Computed values

Within EV93, W substituting for Si (WSi) (site 2 of 3) in orthorhombic barium disilicide (space group Pnma, No. 62) (1 in 16) is found to have a net spin magnetic moment per cell of 4.004 Bohr magnetons and a maximum local spin moment of 1.881 Bohr magnetons.

Mo substituting for Al (MoAl) in 3C-aluminum nitride (1 in 16) was studied in r²SCAN, where its net spin magnetic moment per cell equals 3 Bohr magnetons.